{"formula": "gaseous PtBr(CO)2", "case": "name: bromodicarbonylplatinum", "xc": "binary-encounter-Bethe (BEB) theory on Hartree-Fock orbitals with an ωB97M-V threshold", "remark": "not checked against measurements; Hartree-Fock's electronic state may differ from DFT's", "k_iz (Maxwellian, T_e = 2 eV) [m³/s]": 4.3e-16, "k_iz (Maxwellian, T_e = 3 eV) [m³/s]": 3.2e-15, "k_iz (Maxwellian, T_e = 5 eV) [m³/s]": 1.9e-14, "k_iz (Maxwellian, T_e = 10 eV) [m³/s]": 9.7e-14}
{"formula": "a parallel bilayer of H-WTe2 on H-MoTe2 in AbA CaC stacking", "case": "sites lettered from the bottom, anions in capitals, strained to a common lattice", "xc": "r2SCAN+rVV10", "remark": "not checked against measurements", "VBM at K relative to the vacuum level above [eV]": -4.887, "layer 1 contribution to the VBM (layers counted from the bottom) [%]": 0.00, "layer 2 contribution to the VBM (layers counted from the bottom) [%]": 100, "E_CBM(K) − E_vac (top side) [eV]": -3.819, "layer-projected weight of the conduction band minimum (CBM) on layer 1 from the bottom [%]": 100, "layer-projected weight of the conduction band minimum (CBM) on layer 2 from the bottom [%]": 0.00}
{"formula": "dimerized Si(100)-(2×1) surface saturated with one H atom per dimer atom", "case": "reaction TiBr4 → TiBr3* + Br* (opening one of the surface's Si-Si bonds), slab cell with a surface area of 1.18 nm²", "xc": "optB88-vdW//r2SCAN+rVV10", "remark": "not checked against measurements", "reaction energy with the products still adsorbed, referenced to the separated reactants [eV]": 0.27}
{"formula": "the gas-phase reaction AlMe2(OPh) → AlMe2 + OPh", "xc": "PBE0-D3(BJ)", "Al-O bond length to the leaving ligand in the reactant [Å]": 1.712, "total Wiberg-Mayer bond order to the leaving ligand": 0.74, "relaxed bond force constant k_relaxed for the bond that dissociates [N/m]": 353, "QTAIM charge of the leaving ligand in the reactant [e]": -0.86, "vertical electronic dissociation energy (unrelaxed fragments) [kJ mol⁻¹]": 442}